Simulation summary

PET-MAD (a learned potential, unrelaxed) gives the selenium dopant replacing germanium at film site 2, next to 3 Ti and 2 Ge atoms, in sample 1 of an amorphous Ti$_{0.50}$Ge$_{0.50}$ contact to germanium a segregation energy E$_{seg}$ from the bulk of -2.76 eV. PET-MAD (a learned potential) gives rubidium hopping along O-Si⁴⁺-O at the -2.4%-strained Si(111)/SiO$_{2}$ interface (model A, around site 7, Si-O-Si bond angles of 131° and 127°) a ΔE$_{f}$ referenced to the same atom in the Si crystal of -6.46 eV and an energy change ΔE of the diffusion jump of -0.0488 eV. PET-MAD (a learned potential) gives the O-doped Cu Σ3(111) grain boundary (interstitial site 2) a ΔE$_{seg}$ per defect of -0.0483 eV, an interfacial energy of the grain boundary of -0.114 J m⁻² and a GB expansion e$_{GB}$ of 1.02 Å. r2SCAN (VASP, relaxed, arrangements: 3, spin orbit: False) predicts that As migration along O-Si⁴⁺-S (S substituting for O) at the Si(110)/SiO$_{2}$ interface under -5.0% strain (model E, site 25, Si-O-Si angles 157° and 138°) has a ΔE$_{f}$ referenced to the same atom in the Si crystal of 3.11 eV and an energy change ΔE of the diffusion jump of -0.642 eV. r2SCAN (VASP, relaxed) gives P for Si in the film (site 4, with 8 Ti and 1 Si as neighbours) at a contact of amorphous Ti0.50Si0.50 on Si, sample 23 a segregation energy E$_{seg}$ from the bulk of -1.50 eV, an electron Schottky barrier shift Δφ$_{Bn}$ of -0.0239 eV and a dopant-induced volume change of -1.48 Å^3. PET-MAD (a learned potential) predicts that O hopping along Ge(for Si⁴⁺)-CH2(for O)-Si⁴⁺ in amorphous SiO2 with an oxygen vacancy (across 37: Si-O-Si 147°) has an energy change ΔE of the diffusion jump of -0.937 eV and a migration energy barrier of 2.42 eV. r2SCAN (VASP, on a learned potential's structure) predicts that O hopping along Si⁰-Si²⁺-O at a Si(001)/SiO2 interface, model B (entry 35: Si-Si 2.42 Å, Si-O-Si 145°) at +2.0% strain has an energy change ΔE of the diffusion jump of 6.16 eV and a migration energy barrier of 6.30 eV. PET-MAD (a learned potential) gives a Σ5(210) grain boundary in Cu, second form, with its tight atom taken out, in a 2-fold cell a ΔE$_{seg}$ per defect of -1.21 eV, an interfacial energy of the grain boundary of 1.05 J m⁻² and a GB expansion e$_{GB}$ of 0.315 Å. HSE gives the O–Si(IV)–O hopping pathway for lithium at the interface between Si(001) and SiO$_{2}$ (structure B, total charge +1, around site 22, Si–O–Si bridges of 150° and 152°) a formation energy E$_{f}$ with respect to the atom in crystalline silicon and a host of the same charge of -2.01 eV, an energy change ΔE of the diffusion jump of -0.566 eV and a migration energy barrier of 0.145 eV. HSE06 (VASP) predicts that oxygen on Zr(0001) has an O chemisorption energy at 1/4 ML of -6.21 eV and a work function change at 1/4 ML of -0.22 eV. r2SCAN (VASP, relaxed) predicts that S for Si in plane 1 (site 6, with 4 Ti and 3 Si as neighbours) at a contact of amorphous Ti0.50Si0.50 on Si, wide sample 4 has a segregation energy E$_{seg}$ from the bulk of -2.46 eV, an electron Schottky barrier shift Δφ$_{Bn}$ of 0.196 eV and a dopant-induced volume change of 3.07 Å^3. r2SCAN (VASP, relaxed, k points: 4) gives Ga_Si at the a-Ti$_{0.50}$(Si,Ge)0.50/Si$_{0.5}$Ge$_{0.5}$ contact (sample 17, plane 3, site 1, neighbours: 3 Ge, 1 Si) a segregation energy E$_{seg}$ from the bulk of -0.273 eV, an electron Schottky barrier shift Δφ$_{Bn}$ of 0.519 eV and a dopant-induced volume change of -0.377 Å^3. OrbMol (a learned potential, on PBE0 structures) gives the oxidative addition of the H$_{3}$Si–SH bond to SiHF a barrier to insertion of 5.92 kJ/mol and a reaction energy ΔE of -187.24 kJ/mol. kinetic Monte Carlo on BEEF-vdW (VASP) predicts that O$_{ads}$ on Ru(0001) (O$_{2}$ dose 3 L, dosing temperature 350 K) has an O adatom coverage of 0.46 ML. HSE06 (VASP, on relaxed structures) gives beryllium diffusion via Si⁰–Si²⁺–O in Si(001)/SiO$_{2}$ interface model A (entry 12, d(Si–Si) = 2.33 Å, ∠Si–O–Si = 138°) an energy change ΔE of the diffusion jump of -1.23 eV and a migration energy barrier of 0.556 eV. r²SCAN predicts that a (11-22) grain boundary in Ru with S in hole 1 and its roomy atom taken out and its tight atom taken out has a ΔE$_{seg}$ per defect of -1.67 eV, an interfacial energy of the grain boundary of 1.19 J m⁻², a GB expansion e$_{GB}$ of 1.15 Å and a specific resistance γ$_{R}$ of 1.076 fΩ m². a tunnelling model on r2SCAN (VASP, relaxed) predicts that In-doped a-Ti$_{0.50}$Si$_{0.50}$/Si contact sample 11 (dopant on Si site 1, layer 2, coordination: 1 Ti + 4 Si) has a log10 of the specific contact resistivity in Ω·cm² of -8.84. LDA (CP2K, unrelaxed, minimal basis) gives the F-doped Rh Σ19(331) grain boundary (large-volume substitutional site) a specific resistance γ$_{R}$ of 0.5206 fΩ m². PET-MAD (a learned potential) gives S migration along Si⁴⁺-O-Si⁴⁺ in amorphous SiO$_{2}$ (model A, across site 31, Si-O-Si angle 142°) a ΔE$_{f}$ referenced to the same atom in the Si crystal of 1.87 eV and an energy change ΔE of the diffusion jump of -0.0853 eV. PET-MAD (a learned potential, unrelaxed) predicts that Se-doped a-Ti$_{0.50}$Si$_{0.50}$/Si contact sample 23 (dopant on Si site 3, layer 1, coordination: 3 Ti + 3 Si) has a segregation energy E$_{seg}$ from the bulk of -1.13 eV. PET-MAD (a learned potential) gives a single Pb migration step along the Si⁰–Ge–O linkage (substitutional Ge at the Si³⁺ position) at the interface of SiO$_{2}$ with (001) silicon, under an applied strain of +3.0% (structural model A, entry 37, 2.33 Å Si–Si bond, 143° Si–O–Si angle) a ΔE$_{f}$ referenced to the same atom in the Si crystal of 2.93 eV and an energy change ΔE of the diffusion jump of 0.535 eV. r2SCAN (CP2K, relaxed, arrangements: 3) predicts that Na diffusion via the O–Pb–O path in a-SiO$_{2}$ with Pb on the Si⁴⁺ site (model D, around site 16, ∠Si–O–Si = 115° and 123°) has a ΔE$_{f}$ referenced to the same atom in the Si crystal of -5.17 eV and an energy change ΔE of the diffusion jump of 0.0501 eV. r²SCAN gives the boron interstitial at site 3 (3 Ti, 4 Ge and 1 Si neighbours) in an amorphous Ti$_{0.50}$(Si,Ge)0.50 contact layer on Si$_{0.5}$Ge$_{0.5}$ (sample 16) a dopant-induced volume change of 9.91 Å^3, a post-dopant-removal residual energy of 0.00067 eV and a size of the volume change retained after the dopant is taken out of 0.25 Å^3. HSE06 with spin–orbit coupling predicts that Sb-doped a-Mo$_{0.33}$Si$_{0.67}$/Si contact sample 1 (dopant on Si site 3, layer 2, coordination: 1 Mo + 4 Si) has a segregation energy E$_{seg}$ from the bulk of -0.857 eV and an electron Schottky barrier shift Δφ$_{Bn}$ of 0.236 eV. RPA (VASP, free layers: 2, k points: 12, layers: 4) predicts that a +4%-strained nickel (111) surface with adsorbed O atoms has an O chemisorption energy at 1/4 ML of -2.49 eV and an energy of adsorption of additional oxygen from 1/4 up to 1/2 monolayer coverage of -1.48 eV. kinetic Monte Carlo on BEEF-vdW (VASP) predicts that O/Ru(1 ML)/Pt(111) (8 L O$_{2}$ dosed at 350 K) has an O adatom coverage of 0.63 ML. PET-MAD (a learned potential) predicts that a Σ17(530) grain boundary in Mo (structure 2) with B at interstitial sites 1 and 3 has a ΔE$_{seg}$ per defect of -2.45 eV, an interfacial energy of the grain boundary of -0.751 J m⁻² and a GB expansion e$_{GB}$ of 0.570 Å. CCSD(T) at the basis limit predicts that the oxidative addition of the H$_{3}$Si–OH bond to SiHF has a binding energy E$_{b}$ of the complex of 48.47 kJ/mol, a barrier to insertion of -15.79 kJ/mol and a reaction energy ΔE of -208.81 kJ/mol. PET-MAD (a learned potential) gives the elementary copper diffusion step along Si⁰–Si³⁺–O in (111)-oriented Si–SiO$_{2}$ interface structure E (entry 33 with Si–Si = 2.43 Å and Si–O–Si = 131°) an energy change ΔE of the diffusion jump of 1.84 eV and a migration energy barrier of 1.84 eV. PET-MAD (a learned potential) predicts that the Cu Σ11(113) GB (2× supercell) with S substituted at its most open site has a ΔE$_{seg}$ per defect of -0.118 eV and a GB expansion e$_{GB}$ of 0.835 Å. a tunnelling model on r2SCAN (VASP, relaxed) predicts that the Al-on-Si defect in atomic layer 2 (site 1, next to 4 Si atoms) of the Si/amorphous Ti$_{0.33}$Si$_{0.67}$ junction, sample 2 has a log10 of the specific contact resistivity in Ω·cm² of -9.18. the mean of r2SCAN and BEEF-vdW gives O$_{ads}$ on Os(0001) covered with one monolayer of Ir (strain = -5%) an O chemisorption energy at 1/4 ML of -1.25 eV, an energy of adsorption of additional oxygen from 1/4 up to 1/2 monolayer coverage of -0.888 eV, a work function change at 1/4 ML of 0.43 eV, an O–surface stretching frequency at 1/4 ML of 527 cm⁻¹ and a surface–subsurface layer swap energy with adsorbed O of -0.19 eV/atom.